Simulation summary

Formula, Symmetry, System, Theory, Result
tetragonal Co2Fe2Ni, I4mm, -, GGA-PBEsol, transverse speed of sound in a polycrystal 3.108 km/s; elastic Debye temperature 470.2 K
GeI2, P-3m1, "sheet, 1 layer", r2SCAN+rVV10, calculated smallest direct gap 2.762 eV